First-principles data

Q: What does HSE06 on r2SCAN+rVV10 geometries give for Ca-substituted polar orthorhombic HfO2 with Ca on 3.12% of cation sites, having compensating vacancies on 1.56% and uncompensated vacancies on 1.56% of its O sites (stress-free boundary conditions, one quasirandom Hf31CaO62 simulation cell, whole-cell polarization switching that swaps polar and spacer layers) (remark: not checked against measurements)?
A: The ferroelectric switching energy barrier is 66.6 meV per formula unit.

Q: What does r2SCAN+rVV10 give for HfO2:Sr (Pca2₁, 3.12% cation-site substitution, 1.56% of O sites vacant for charge balance) (biaxially strained (0%) (001) film, single Hf31SrO63 SQS, coherent polarization reversal through the tetragonal structure) (remark: not checked against measurements; the tetragonal structure is distorted)?
A: The ferroelectric switching energy barrier is 76.5 meV per formula unit, the ΔE(reversed − initial), same dopant site occupancy is 30.4 meV per formula unit and the P_s along c (ΔP/2) is 49.3 μC/cm2.

Task: estimate the r2SCAN result for polar orthorhombic HfO2 (space group 29) with a cation-site Ce fraction of 6.25% ((111)-oriented film at 0% epitaxial strain, biaxial, one Hf30Ce2O64 special quasirandom structure, uniform switching through the Pbcm phase, oxygen ions passing through the cation planes) (remark: not checked against measurements).
Answer: ferroelectric switching energy barrier 179.7 meV per formula unit, ΔE(reversed − initial), same dopant site occupancy -0.1 meV per formula unit and P_s along c (ΔP/2) 70.7 μC/cm2

Task: estimate the PBEsol result for polar Pca2₁ orthorhombic ZrO2 (-2% biaxially strained (001) film, homogeneous polarization reversal along the T-phase path) (remark: not checked against measurements).
Answer: ferroelectric switching energy barrier 43.5 meV per formula unit and P_s along c (ΔP/2) 61.0 μC/cm2

Q: What does HSE06 on r2SCAN+rVV10 geometries give for ZrO2:Sc (Pca2₁, 6.25% cation-site substitution, 1.56% of O sites vacant for charge balance) ((001)-oriented film at 0% epitaxial strain, biaxial, one Zr30Sc2O63 special quasirandom structure, uniform switching through the Pbcm phase, oxygen ions passing through the cation planes) (remark: not checked against measurements)?
A: The ferroelectric switching energy barrier is 165.2 meV per formula unit.

Q: What does PBEsol give for Gd-doped wurtzite GaN with Gd on 16.7% of cation sites ((0001) film, 0% biaxial strain, Ga40Gd8N48 SQS cell, homogeneous polarization switching via the h-BN-like structure) (remark: not checked against measurements)?
A: The ferroelectric switching energy barrier is 432.4 meV per formula unit and the ΔE(reversed − initial), same dopant site occupancy is 3.7 meV per formula unit.

Q: What does LDA give for polar orthorhombic HfO2 (space group 29) with a cation-site Ti fraction of 6.25% (0% biaxially strained (111) film, disorder represented by a single Hf30Ti2O64 SQS, concerted polarization flip, polar and spacer layers exchanging roles) (remark: not checked against measurements)?
A: The ferroelectric switching energy barrier is 101.4 meV per formula unit, the ΔE(reversed − initial), same dopant site occupancy is 0.0 meV per formula unit and the P_s along c (ΔP/2) is 57.6 μC/cm2.

Task: estimate the r2SCAN result for wurtzite GaN with Sc on 41.7% of the cation sites, with the dopants filling whole columns along c (stress-free, Ga28Sc20N48 cell, lowest unconstrained path found for polarization reversal in 48 formula units) (remark: not checked against measurements).
Answer: ferroelectric switching energy barrier 80.6 meV per formula unit

Task: estimate the LDA result for Sc-doped wurtzite AlN with Sc on 41.7% of cation sites ((0001) thin film, 0% epitaxial strain, one Al28Sc20N48 SQS supercell, lowest unconstrained path found for ferroelectric switching of 48 f.u.) (remark: not checked against measurements).
Answer: ferroelectric switching energy barrier 49.5 meV per formula unit

Task: estimate the r2SCAN+rVV10 result for wurtzite AlN alloyed with Ca and V at 8.33% and 4.17% of the cation sites, respectively (zero stress, one Al42Ca4V2N48 SQS supercell, best unconstrained minimum-energy path found for switching 48 f.u.) (remark: not checked against measurements).
Answer: ferroelectric switching energy barrier 66.1 meV per formula unit

Task: estimate the LDA result for Gd-doped wurtzite Al0.83Sc0.17N with Gd on 12.5% of cation sites (zero pressure, single Al34Sc8Gd6N48 SQS realization, uniform (no nucleation or domain walls) switching through the layered hexagonal structure) (remark: not checked against measurements).
Answer: ferroelectric switching energy barrier 119.5 meV per formula unit and ΔE(reversed − initial), same dopant site occupancy -0.7 meV per formula unit

Q: What does r2SCAN+rVV10 give for wurtzite Al0.67Sc0.33N with Ca on 12.5% of the cation sites and compensating vacancies on 4.17% of the N sites (zero stress, one Al26Sc16Ca6N46 SQS supercell, best unconstrained minimum-energy path found for switching 48 f.u.) (remark: not checked against measurements)?
A: The ferroelectric switching energy barrier is 32.3 meV per formula unit.

Task: estimate the r2SCAN result for Hf0.5Zr0.5O2:Fe (Pca2₁, 18.8% cation-site substitution, 4.69% of O sites vacant for charge balance) (zero stress, one Hf13Zr13Fe6O61 SQS supercell, best unconstrained minimum-energy path found for switching 32 f.u.) (remark: not checked against measurements; the path passes a structure below both polar states; the saddle is unconfirmed).
Answer: ferroelectric switching energy barrier 21.2 meV per formula unit

Q: What does r2SCAN+rVV10 give for polar orthorhombic (Pca21) Hf0.5Zr0.5O2 with Yb on 6.25% of the cation sites and compensating vacancies on 1.56% of the O sites (stress-free, one quasi-random Hf15Zr15Yb2O63 cell, uniform polarization reversal with oxygen crossing the cation planes, through Pbcm) (remark: not checked against measurements)?
A: The ferroelectric switching energy barrier is 149.6 meV per formula unit, the ΔE(reversed − initial), same dopant site occupancy is 3.2 meV per formula unit and the P_s along c (ΔP/2) is 66.4 μC/cm2.

Task: estimate the HSE06 on r2SCAN+rVV10 geometries result for wurtzite AlN with Be on 12.5% of the cation sites and Si on 12.5% of the cation sites (stress-free, one quasi-random Al36Be6Si6N48 cell, lowest unconstrained path found for polarization reversal in 48 formula units) (remark: not checked against measurements).
Answer: ferroelectric switching energy barrier 73.3 meV per formula unit

Task: estimate the r2SCAN+rVV10 result for the polar Pca2₁ phase of HfO2 with 12.5 cat.% Lu and 12.5 cat.% Nb (σ = 0, Hf24Lu4Nb4O64 SQS (one configuration), homogeneous P reversal through Pbcm, O anions traversing the metal planes) (remark: not checked against measurements).
Answer: ferroelectric switching energy barrier 148.4 meV per formula unit, ΔE(reversed − initial), same dopant site occupancy 0.3 meV per formula unit and P_s along c (ΔP/2) 67.1 μC/cm2

Task: estimate the PBEsol result for ZrO2:Yb (Pca2₁, 12.5% cation-site substitution, 3.12% of O sites vacant for charge balance) (zero stress, one Zr28Yb4O62 SQS supercell, best unconstrained minimum-energy path found for switching 32 f.u.) (remark: not checked against measurements).
Answer: ferroelectric switching energy barrier 5.0 meV per formula unit

Q: What does PBEsol give for Lu-doped wurtzite AlN with Lu on 16.7% of cation sites ((0001) film, -3% biaxial strain, Al40Lu8N48 SQS cell, homogeneous polarization switching via the h-BN-like structure) (remark: not checked against measurements)?
A: The ferroelectric switching energy barrier is 578.2 meV per formula unit, the ΔE(reversed − initial), same dopant site occupancy is 3.9 meV per formula unit and the P_s along c (ΔP/2) is 137.2 μC/cm2.

Q: What does r2SCAN give for ZrO2:Y (Pca2₁, 6.25% cation-site substitution, 1.56% of O sites vacant for charge balance) (biaxially strained (-2%) (001) film, single Zr30Y2O63 SQS, coherent polarization reversal through the tetragonal structure) (remark: not checked against measurements)?
A: The ferroelectric switching energy barrier is 32.1 meV per formula unit, the ΔE(reversed − initial), same dopant site occupancy is 16.3 meV per formula unit and the P_s along c (ΔP/2) is 52.3 μC/cm2.

Task: estimate the r2SCAN result for Ga-doped wurtzite Al0.67Sc0.33N with Ga on 16.7% of cation sites ((0001) thin film, -1% epitaxial strain, one Al24Sc16Ga8N48 SQS supercell, lowest unconstrained path found for ferroelectric switching of 48 f.u.) (remark: not checked against measurements).
Answer: ferroelectric switching energy barrier 69.8 meV per formula unit

Task: estimate the r2SCAN result for Hf0.5Zr0.5O2:Ca (Pca2₁, 3.12% cation-site substitution, 1.56% of O sites vacant for charge balance) (fully relaxed, one Zr16Hf15CaO63 SQS, uniform switching through the tetragonal P4_2/nmc structure) (remark: not checked against measurements).
Answer: ferroelectric switching energy barrier 48.1 meV per formula unit, ΔE(reversed − initial), same dopant site occupancy 16.5 meV per formula unit and P_s along c (ΔP/2) 47.2 μC/cm2

Task: estimate the HSE06 on r2SCAN+rVV10 geometries result for Sc-doped wurtzite GaN with Sc on 33.3% of cation sites ((0001) film, -2% biaxial strain, Ga32Sc16N48 SQS cell, homogeneous polarization switching via the h-BN-like structure) (remark: not checked against measurements).
Answer: ferroelectric switching energy barrier 450.7 meV per formula unit

Task: estimate the PBEsol result for the polar o-phase of ZrO2 (space group Pca2_1) doped with Ta at 12.5% of cation sites and charge-balanced by vacancies on 3.12% of cation sites (zero stress, one Zr27Ta4O64 SQS supercell, best unconstrained minimum-energy path found for switching 32 f.u.) (remark: not checked against measurements).
Answer: ferroelectric switching energy barrier 31.6 meV per formula unit

Task: estimate the HSE06 on r2SCAN+rVV10 geometries result for polar orthorhombic ZrO2 (space group 29) with a cation-site Ti fraction of 6.25% ((111) thin film, -3% epitaxial strain, one Zr30Ti2O64 SQS supercell, lowest unconstrained path found for ferroelectric switching of 32 f.u.) (remark: not checked against measurements; the path passes a structure below both polar states).
Answer: ferroelectric switching energy barrier 17.5 meV per formula unit